Calculations on aqueous [Pd(NH3)3(OH)]⁺ (square planar, singlet) with B3LYP-D4/C-PCM with 12 explicit outer waters yield a dav(Pd–N_ammine) of 2.059 Å, a mean Pd–OH bond distance of 2.037 Å, a number of H-bonds donated by the solute to the outer waters of 9 and a number of hydrogen bonds donated to the solute by outer-shell water molecules of 2.